First-principles data

With ωB97X, we obtain for trigonal Mg2Hg4SSe5 (space group P3m1, No. 156) (-3% biaxial strain parallel to (0001)) a computed band gap of 4.46 eV.